First-principles data

crystal  case  theory  remark  transition-state energy (relative to the separated reactants) [eV]  shift of the transition-state energy by the inhibitor (inhibited less uninhibited surface, each at its best site) [eV]
clean Cu(111) surface  reaction Ru(tmm)(CO)3 → Ru(CO)3* + tmm* (Ru(tmm)(CO)3 = tricarbonyl(trimethylenemethane)ruthenium) at a full inhibitor layer of 2,2,6,6-tetramethyl-3,5-heptanedione (enol) (bound by Hthd → C11H19O2* + ½ H2; 1.3 per nm²), 1.48 nm² cell  rev-vdW-DF2//r2SCAN+rVV10  not checked against measurements; a higher saddle may lie on the way; from a constrained structure, not a true saddle; the inhibitors move aside, over an unknown barrier; the top may be a constrained point on the way into the layer  0.39  0.39